Simulation summary

Crystal; Symmetry; Method; Remark; Highest zone-center phonon frequency [cm-1]
Ba3GaS4Cl; Pnma; r²SCAN+rVV10; without LO-TO splitting; 395
Ag2PdO2; Immm; DFT-r2SCAN; without LO-TO splitting; 474
Sr2CoSi2O7; P-421m; r²SCAN+U; without LO-TO splitting; 1010
MnNbO3F; P21/m; r²SCAN+U; without LO-TO splitting; 918